{"compound": "Rb2TlFeCl6", "space_group": "R-3m, rhombohedral", "method": "r²SCAN+U+rVV10", "effective mass of electrons [m_0]": 26.00}
{"compound": "Sr4PbO6", "space_group": "R-3c, rhombohedral", "method": "r2SCAN", "effective mass of electrons [m_0]": 0.43}
{"compound": "C6H12N6O10Zn", "space_group": "P-1, triclinic", "method": "r²SCAN+rVV10", "effective mass of electrons [m_0]": 19.00}
{"compound": "KLa2AgS4", "space_group": "Cmcm", "method": "r²SCAN+rVV10", "effective mass of electrons [m_0]": 0.95}
{"compound": "Rb2Li2ZrSe4", "space_group": "C2/m, monoclinic", "method": "r²SCAN+rVV10", "effective mass of electrons [m_0]": 0.58}
{"compound": "Cd2BiI", "space_group": "I-42d, tetragonal", "method": "r²SCAN+rVV10", "effective mass of electrons [m_0]": 0.05}
{"compound": "Ba2ZnS3", "space_group": "Pnma, orthorhombic", "method": "r²SCAN+rVV10", "effective mass of electrons [m_0]": 0.49}
{"compound": "Zn2SnGeN4", "space_group": "I-4, tetragonal", "method": "r2SCAN", "effective mass of electrons [m_0]": 0.14}
{"compound": "Tl3PmSm2S6", "space_group": "C2/m", "method": "r²SCAN+rVV10", "effective mass of electrons [m_0]": 0.87}
{"compound": "Ca2ZrS4", "space_group": "Pbam", "method": "r2SCAN", "effective mass of electrons [m_0]": 0.79}
{"compound": "HgNi2I6", "space_group": "P-31m", "method": "r²SCAN+U+rVV10", "effective mass of electrons [m_0]": 11.00}
{"compound": "ScTaO4", "space_group": "P21/c", "method": "r2SCAN", "effective mass of electrons [m_0]": 0.74}